DFT results

PtSbPo (P213) was studied in r2SCAN, where its density equals 11.52 g/cm³, its energy above competing phases equals 66 meV/atom, its cohesive energy equals 3.81 eV/atom and its states at Fermi level equals 0.44 per eV per atom. Li2Au (Fm-3m, #225) was studied in r2SCAN, where its density equals 6.15 g/cm³, its cohesive energy equals 2.50 eV/atom and its states at Fermi level equals 0.535 per eV per atom. Within r2SCAN, NiSi3P4 (I-42m, #121) is found to have a density of 3.20 g/cm³, an energy above competing phases of -14 meV/atom and a cohesive energy of 4.32 eV/atom. Within r2SCAN, Si6C6H7 (Cc, #9) is found to have a density of 2.02 g/cm³, an energy above competing phases of 49 meV/atom and a cohesive energy of 4.94 eV/atom. Ir8Pd3Hg3ZnGa3Al6 (Pmm2, #25) was studied in r2SCAN, where its density equals 13.47 g/cm³, its energy above competing phases equals 33 meV/atom, its cohesive energy equals 4.96 eV/atom and its states at Fermi level equals 0.27 per eV per atom. CsSrBr3 (Pnma) was studied in r2SCAN, where its density equals 3.72 g/cm³, its energy above competing phases equals -1 meV/atom and its cohesive energy equals 3.58 eV/atom. Within r2SCAN+rVV10, Hg2TeS (I-42d, #122) is found to have a density of 7.80 g/cm³, an energy above competing phases of 35 meV/atom, a cohesive energy of 1.93 eV/atom and a states at Fermi level of 0.00 per eV per atom. ScRh3Ge2 (P63/mmc, #194) was studied in r2SCAN, where its density equals 9.12 g/cm³, its energy above competing phases equals 9 meV/atom, its cohesive energy equals 5.52 eV/atom and its states at Fermi level equals 0.32 per eV per atom. Within r2SCAN+rVV10, K2NaSc9In6Se18 (Cmcm, #63) is found to have a density of 4.84 g/cm³, an energy above competing phases of 30 meV/atom and a cohesive energy of 4.46 eV/atom. CuV4S8 (F-43m, #216) was studied in r2SCAN, where its density equals 3.84 g/cm³, its energy above competing phases equals 6 meV/atom, its cohesive energy equals 4.58 eV/atom and its states at Fermi level equals 0.67 per eV per atom. In experiments on CuAlSiTe4 (tetragonal), the density is 4.86 g/cm³ (calculated from X-ray cell). CuAlSiTe4 (I-4) was studied in r2SCAN+rVV10, where its density equals 5.24 g/cm³, its energy above competing phases equals 21 meV/atom and its cohesive energy equals 3.49 eV/atom. Ni3CuGe4 (Pm, #6) was studied in r2SCAN, where its density equals 7.96 g/cm³, its energy above competing phases equals 51 meV/atom, its cohesive energy equals 4.32 eV/atom and its states at Fermi level equals 0.37 per eV per atom. CeB2 (P6/mmm) was studied in r2SCAN, where its density equals 7.25 g/cm³, its energy above competing phases equals 22 meV/atom, its cohesive energy equals 5.98 eV/atom and its states at Fermi level equals 0.61 per eV per atom. Within LDA, KSc9Mg9B30 (P31m, #157) is found to have a density of 2.79 g/cm³, an energy above competing phases of 30 meV/atom and a states at Fermi level of 0.24 per eV per atom. Within r2SCAN, Zr8N9 (P-3m1) is found to have a density of 6.84 g/cm³, a cohesive energy of 7.03 eV/atom and a states at Fermi level of 0.229 per eV per atom. Within r2SCAN+rVV10, Ge17Se2 (P21/m, #11) is found to have a density of 5.27 g/cm³, an energy above competing phases of 26 meV/atom and a cohesive energy of 3.94 eV/atom. Within r2SCAN, Nb6AsSe2 (Pnnm) is found to have a density of 8.41 g/cm³, an energy above competing phases of 97 meV/atom, a cohesive energy of 5.69 eV/atom and a states at Fermi level of 0.57 per eV per atom. Bi3SbS6 (R-3m, #166) was studied in r2SCAN+rVV10, where its density equals 6.07 g/cm³, its energy above competing phases equals 43 meV/atom and its cohesive energy equals 3.27 eV/atom. Li2Ga2W3TeO16 (P2, #3) was studied in r2SCAN, where its density equals 7.12 g/cm³, its energy above competing phases equals 14 meV/atom and its cohesive energy equals 5.45 eV/atom. BaLaSiO3N (P212121, #19) was studied in r2SCAN, where its density equals 5.86 g/cm³, its energy above competing phases equals 29 meV/atom and its cohesive energy equals 6.31 eV/atom. Within r2SCAN, T2-phase Ta5GeB2 is found to have a density of 14.64 g/cm³, an energy above competing phases of -45 meV/atom, a cohesive energy of 7.66 eV/atom and a states at Fermi level of 0.30 per eV per atom. Within r2SCAN, CoGe3 (Cmmm, #65) is found to have a density of 7.19 g/cm³, a cohesive energy of 3.91 eV/atom and a states at Fermi level of 0.429 per eV per atom. Within r2SCAN+rVV10, Cu2SiSe2S (Cmc21, #36) is found to have a density of 4.97 g/cm³, an energy above competing phases of 30 meV/atom and a cohesive energy of 3.99 eV/atom. CsLi3Pt8Al16 (R-3m) was studied in r2SCAN, where its density equals 7.38 g/cm³, its energy above competing phases equals 27 meV/atom, its cohesive energy equals 4.75 eV/atom and its states at Fermi level equals 0.33 per eV per atom.